Computed values

* NiCo2Ti3P6O24 in #146: r2SCAN+U mean Bader charge (Ni) 1.47 e, mean Bader charge (Co) 1.52 e, mean Bader charge (Ti) 2.48 e, mean Bader charge (P) 3.90 e, mean Bader charge (O) -1.47 e
* ZnHg2Cl6 in #15: r2SCAN+rVV10 mean Bader charge (Hg) 0.92 e, mean Bader charge (Zn) 1.18 e, mean Bader charge (Cl) -0.50 e
* Cr3GaC in Pm-3m: r²SCAN mean Bader charge (Cr) 0.81 e, mean Bader charge (Ga) -0.55 e, mean Bader charge (C) -1.87 e
* IrNi3Ca2As4 in #115: r²SCAN mean Bader charge (Ca) 1.41 e, mean Bader charge (Ni) -0.09 e, mean Bader charge (Ir) -0.73 e, mean Bader charge (As) -0.46 e
* ZnAg2SrF8 in #2: r²SCAN mean Bader charge (Ag) 1.25 e, mean Bader charge (Sr) 1.74 e, mean Bader charge (Zn) 1.54 e, mean Bader charge (F) -0.72 e
* TlNiNpSe3 in P21/m: r2SCAN+rVV10 mean Bader charge (Tl) 0.61 e, mean Bader charge (Ni) 0.42 e, mean Bader charge (Np) 1.79 e, mean Bader charge (Se) -0.94 e
* Al5PtRhLa in #44: r²SCAN mean Bader charge (La) 1.54 e, mean Bader charge (Rh) -4.10 e, mean Bader charge (Pt) -4.22 e, mean Bader charge (Al) 1.36 e
* CaThV2O8 in I-4m2: r²SCAN mean Bader charge (Ca) 1.66 e, mean Bader charge (Th) 2.87 e, mean Bader charge (V) 2.26 e, mean Bader charge (O) -1.13 e
* K3AlSe3 in P21/c: r2SCAN+rVV10 mean Bader charge (K) 0.80 e, mean Bader charge (Al) 2.21 e, mean Bader charge (Se) -1.54 e
* Au4Cu2Pd3 in #12: r²SCAN mean Bader charge (Pd) -0.02 e, mean Bader charge (Cu) 0.39 e, mean Bader charge (Au) -0.19 e
* GaPtCu2 in #216: r²SCAN mean Bader charge (Cu) 0.18 e, mean Bader charge (Pt) -1.01 e, mean Bader charge (Ga) 0.64 e
* AgInGeTe4 in I-4: r2SCAN+rVV10 mean Bader charge (Ag) 0.12 e, mean Bader charge (In) 0.79 e, mean Bader charge (Ge) 0.42 e, mean Bader charge (Te) -0.33 e
* C7H4Cl2N4 in #14: r2SCAN+rVV10 mean Bader charge (C) 0.24 e, mean Bader charge (H) 0.14 e, mean Bader charge (N) -0.46 e, mean Bader charge (Cl) -0.20 e
* VNpInCl6 in #163: r2SCAN+U mean Bader charge (In) 0.85 e, mean Bader charge (Np) 2.12 e, mean Bader charge (V) 1.45 e, mean Bader charge (Cl) -0.74 e
* SnAl2Ag2S6 in #12: r²SCAN mean Bader charge (Ag) 0.41 e, mean Bader charge (Al) 2.36 e, mean Bader charge (Sn) 1.73 e, mean Bader charge (S) -1.21 e
* Mg2NiZn2 in Ibam: r²SCAN mean Bader charge (Mg) 1.47 e, mean Bader charge (Ni) -1.15 e, mean Bader charge (Zn) -0.89 e
* Ru3CrSi2 in #123: r²SCAN mean Bader charge (Cr) 0.84 e, mean Bader charge (Ru) -0.83 e, mean Bader charge (Si) 0.83 e
* Au2Sn2Bi in P4/mbm: r²SCAN mean Bader charge (Au) -0.71 e, mean Bader charge (Sn) 0.59 e, mean Bader charge (Bi) 0.25 e
* AlPt6La2B in #107: r²SCAN mean Bader charge (La) 1.73 e, mean Bader charge (Pt) -0.98 e, mean Bader charge (Al) 2.14 e, mean Bader charge (B) 0.30 e
* AlZnSr in #64: r²SCAN mean Bader charge (Sr) 1.35 e, mean Bader charge (Zn) -0.90 e, mean Bader charge (Al) -0.44 e
* InCu5Sc12 in #71: r²SCAN mean Bader charge (Sc) 1.12 e, mean Bader charge (Cu) -2.14 e, mean Bader charge (In) -2.70 e
* C6H11NO2 in #14: r2SCAN+rVV10 mean Bader charge (C) 0.40 e, mean Bader charge (H) 0.13 e, mean Bader charge (O) -1.24 e, mean Bader charge (N) -1.32 e
* Ni3IrGa in P21/c: r²SCAN mean Bader charge (Ni) 0.04 e, mean Bader charge (Ir) -0.63 e, mean Bader charge (Ga) 0.51 e
* Sm3MnAlS7 in P63: r²SCAN mean Bader charge (Sm) 1.99 e, mean Bader charge (Mn) 1.21 e, mean Bader charge (Al) 2.36 e, mean Bader charge (S) -1.36 e